Crystal	Space group	System	Theory	Remark	Result
the gas-phase dissociation GeMe2(NH2) → GeMe(NH2) + CH3	-	-	PBE0-D3(BJ)//ωB97X-D3(BJ)	not checked against measurements	bond cleavage energy at 0 K 1.55 eV
K atom inserted into amorphous Nb2O5	-	E_F − E_VBM = E_g/2	HSE06 on r2SCAN geometries	not checked against measurements; a learned potential made the glass	lowest-energy charge state 1 e
OH-terminated amorphous Al2O3 (7.2 OH nm⁻²)	-	Cl atom (bonded to Si) of intact adsorbed Si(nPr)Cl3, at a coverage of 0.90/nm²	r2SCAN ΔSCF on r2SCAN+rVV10 geometries	not checked against measurements; one small patch, and a learned potential made the glass; the surface is metastable, as it has a lower form; at best metastable, as a reacted form is lower; a bond of the surface opens	core-level Cl 2p3/2 binding-energy shift (relative to Cl bonded to Si in gaseous Si(nPr)Cl3) -1.26 eV; initial-state part of the Cl 2p3/2 shift (relative to Cl bonded to Si in gaseous Si(nPr)Cl3) -0.37 eV; final-state (screening) part of the Cl 2p3/2 shift (relative to Cl bonded to Si in gaseous Si(nPr)Cl3) -0.89 eV
dissociative (e,2e) ionization of gas-phase RuI(CO) to CO⁺ and neutral RuI	-	-	CCSD(T)//ωB97X-D3(BJ)	not checked against measurements; a ground state's spin is unsure	thermochemical threshold at 0 K 15.87 eV
bixbyite indium sesquioxide	-	Mg_In–Va_In pair, charge 0, spin 1, on the In site with 6 O at a mean 2.18 Å and the In site with 6 O at a mean 2.19 Å, about C1 symmetry, nucleus: In with 5 O at 2.08 to 2.18 Å, 3.62 Å from the atom with the most spin	PBEsol on HSE06 geometries	-	e²Qq/h of ¹¹⁵In 332 MHz; Voronoi spin population of the atom 0.003 electrons
threefold-coordinated C atom with one dangling bond and three Si neighbours, near the interface between SiO2 and the polar (0001) and (000-1) faces of 4H-SiC (model no. 3)	-	0.7 Å into the 4H-SiC from interface 2, the C face, (000-1), of 4H-SiC against SiO2, total charge 0, reaction: C• + H2 → C-H + H	r²SCAN	one path at one site in one model; the same calculation in HSE06 missed its lab check	energy change from the isolated neutral dangling bond and gaseous H2 to the initial state 0.06 eV; E_TS − E(DB⁰) − E(H2, gas) 0.36 eV; energy of the reaction-path end point relative to the neutral dangling bond and H2 at infinite separation 0.19 eV; reaction energy for infinitely separated reactants and products 0.23 eV
InGaZnO4 (amorphous, bare surface)	-	Cl atom (bonded to Zn, and to Zn of the surface) of intact adsorbed ZnCl2, at a coverage of 0.86/nm²	PBEsol ΔSCF on r2SCAN+rVV10 geometries	its lab check passed, but had no case like this; one small patch, and a learned potential made the glass	binding energy E_b of the chlorine 2p3/2 level with respect to the vacuum level of the surface without adsorbates (calibrated to one measured line) 205.07 eV
clean Ru(0001) surface	-	surface Ru atom (bonded to 9 Ru, and to Cl and Ti of the adsorbate; 0.1 Å above the adsorbate-free surface's top heavy atom; one of 2 alike) beside the adsorbed product of the step TiCl3* → TiCl2* + Cl* (earlier: TiCl4 dissociates at its bond to Cl), at a coverage of 0.99/nm²	r2SCAN ΔSCF on r2SCAN+rVV10 geometries	its lab check passed, but had no case like this; the product may have lower forms	Ru 3d5/2 binding energy (referenced to the Fermi level, calibrated to one measured line) 279.74 eV; ruthenium 3d5/2 core-electron binding energy shift (ΔCEBE) from the same level in the substrate -0.26 eV; initial-state term of ΔE_B(Ru 3d5/2) relative to the substrate line -0.20 eV; relaxation contribution to the Ru 3d5/2 chemical shift with respect to the substrate peak -0.06 eV
a-InGaZnO (In:Ga:Zn = 1:3:6)	-	O atom (of a hydroxyl; neighbours Zn at 1.97 Å (which has 4 O), In at 2.15 Å (5 O); H at 0.970 Å; 0.97 Å from the defect) at interstitial H (charge +1; as a hydroxyl; nearest metals Zn at 2.5 Å, In at 2.5 Å, Zn at 2.8 Å, In at 2.8 Å and Zn at 2.8 Å)	HSE06 ΔSCF on r2SCAN geometries	a learned potential made the glass; without the cell's charged background, about 0.2 eV higher per unit of positive charge	ΔE_B(O 1s) with respect to the pristine-film O average 0.87 eV
Cu at the symmetric Σ9 (221)[1-10] tilt GB in Al (fcc)	-	solute in interstitial positions, 4.18 per nm² of boundary area	r2SCAN + Landauer transport	this method missed its lab check on pure metals' clean boundaries; the solute changed the boundary's structure; may not be converged	Δγ_GB (specific resistance change from the clean GB) 0.027 fΩ m²; area-specific resistance 0.414 fΩ m²; 1 − T̄ (T̄ = mean electron transmission probability) 36.4 %; G/A (Landauer) 0.8782 ×10¹⁵ S/m²
amorphous SiO2 surface with an OH density of 4.1 nm⁻²	-	reaction OH* + PhSH → SPh* + H2O (PhSH = benzenethiol), supercell area 1.45 nm², p_gas = 10 Pa	transition-state theory on rev-vdW-DF2//r2SCAN+rVV10	this method missed its lab check on sticking probabilities; one patch of a glass that a learned potential made; the slab has a lower form	log10 of the net rate per site in s⁻¹ at 150 °C, ignoring competing reactions -13.8; log10 of the net rate per site in s⁻¹ at 250 °C, ignoring competing reactions -11.6; log10 of the net rate per site in s⁻¹ at 350 °C, ignoring competing reactions -10.1; log10 of the net rate per site in s⁻¹ at 450 °C, ignoring competing reactions -9.0
gas-phase dissociative ionization e⁻ + InMe2(OiPr) → InMe(OiPr) + CH3⁺ + 2 e⁻	-	-	PBE0-D3(BJ)//ωB97X-D3(BJ)	not checked against measurements	thermochemical threshold at 0 K 12.51 eV
the gas-phase dissociative ionization e⁻ + InBr3(NCMe) → InBr2(NCMe)⁺ + Br + 2 e⁻	-	NCMe: acetonitrile	r2SCAN-D4//ωB97X-D3(BJ)	not checked against measurements	thermochemical threshold at 0 K 9.97 eV
clean Mo(110) surface	-	reaction SiMe3(NHSiMe3) → C6H18NSi2* + H* (by C-H scission; SiMe3(NHSiMe3) = hexamethyldisilazane), supercell area 1.12 nm², p_gas = 10 Pa	transition-state theory on rev-vdW-DF2//r2SCAN+rVV10	this method missed its lab check on sticking probabilities; with estimated vibrations	Arrhenius activation energy at 250 °C, relative to the adsorbed state 0.36 eV; log10(k/s⁻¹) from the adsorbed state at 250 °C 10.1; decadic logarithm of the reverse reaction rate constant, k in s⁻¹, at 250 °C -1.3; log10 of the reaction probability per surface collision at 250 °C -1.3
bare W(110) surface	-	ordered monolayer of the thiol C6H5F9S (R-SH → RS* + ½ H2, R = 1H,1H,2H,2H-perfluorohexyl), molecular coverage 3.54 nm⁻², 1 per periodic cell	r2SCAN+rVV10 on rev-vdW-DF2 geometries	this kind of calculation missed its lab check; such changes were mostly too negative	work-function modification Δϕ due to the coating -0.39 eV
(Sc, Ta) co-doped BaTiO3 perovskite (1 Sc and 1 Ta on Ti sites per 8 f.u.)	-	lowest-energy configuration found, relaxed to zero stress, space group Cm	r2SCAN+rVV10	not checked against measurements	average Ba–ligand bond length 2.850 Å; d_min of Ba bonds 2.767 Å; effective CN of Ba atoms 11.9; maximum displacement d_max of Ba from its ideal site 0.13 Å; average Ti–ligand bond length 1.945 Å; d_min of Ti bonds 1.825 Å
one V atom on free-standing graphene with a divacancy whose 4 rim atoms are replaced by N	-	where it lands	r2SCAN+rVV10	this method missed its lab check	vertical distance from the sheet midplane 0.51 Å
CoSi2 (cobalt disilicide)	Fm-3m	Rh_Si defect	RPBE + defect scattering theory	not checked against measurements	dρ_0/dc (c → 0) 27.5 μΩ cm per at.%
H-covered Si(110)	-	reaction Ga(CH3)3(g) + H* → Ga(CH3)2* + CH4(g) (exchange with a surface group; the two bonds swap partners) at a surface Si atom, 1.25 nm² cell	transition-state theory on HSE06-D3(BJ)//r2SCAN+rVV10 with a CCSD(T) cluster correction	not checked against measurements	log10 of the reaction rate per free site (s⁻¹) from the gas phase at 1 Torr and 400 °C -8.4; log10 of the reaction rate per free site (s⁻¹) from the gas phase at 1 Torr and 600 °C -6.3; log10 of the reaction rate per free site (s⁻¹) from the gas phase at 1 Torr and 800 °C -5.0; log10 of the reaction rate per free site (s⁻¹) from the gas phase at 1 Torr and 1000 °C -4.1; log10 of the rate constant (s⁻¹) for reaction from the adsorbed state at 400 °C 0.5; log10 of the rate constant (s⁻¹) for reaction from the adsorbed state at 600 °C 3.1
a-InGaZnO (In:Ga:Zn = 1:4:1)	-	O atom (bonded to 2 In and 1 Ga; 3.23 Å from the defect) at interstitial H (charge -1; as a hydroxyl; nearest metals Ga at 2.4 Å, Zn at 2.6 Å, In at 2.8 Å, In at 2.9 Å and Ga at 3.2 Å)	LAK on r2SCAN geometries	such values missed their lab check; a learned potential made the glass; metals trap two of the electrons, and in HSE06 such forms are almost never as stable as charge +1	C_Q(¹⁷O) 4.73 MHz
HfO2 (polar orthorhombic, Pca2_1) co-doped with La on 6.25% and Ce on 3.12% of cation sites, with charge-compensating vacancies on 1.56% of the O sublattice	-	unstressed, disorder represented by a single Hf29La2CeO63 quasirandom cell	r²SCAN	not checked against measurements	calculated band gap (counting any defect levels) 2.30 eV
organosilicate glass (SiCOH) with 25% of its bridges as Si-CH2-Si (Si32C16O48H32 model)	-	reaction Si-C + HF → Si-F + H-C of one molecule with one Si-C bond, one typical bond, r = 1.86 Å, θ(Si–C–X) = 108°/110°/118°, nearest neighbors of attacked Si: 2 O and 2 C, of leaving C: 2 H and 2 Si	r2SCAN+rVV10	this method missed its lab check on reaction energies; the glass is a bond-switching model	ΔE_rxn (vs. free molecule + empty glass, negative = favourable) -0.90 eV
wurtzite gallium(III) nitride	-	F_N defect, N↑ − N↓ equivalent to 1 μB at q = +1 and 0 μB at q = 0	HISS	one charge is never the lowest (negative U); this method missed its lab check	trap level E_t − E_v (+/0) 2.97 eV; trap depth E_c − E_t (+/0) 1.09 eV
TDMAH adsorbed on clean Ni(111)	-	molecular adsorbate, areal density 1.20 nm⁻²	r2SCAN+rVV10	-	sum of the net atomic Bader charges over the adsorbate 0.07 e; ΔWF on adsorption -1.45 eV; absolute value of the Hirshfeld magnetic moment on the adsorbate 0.01 Bohr magnetons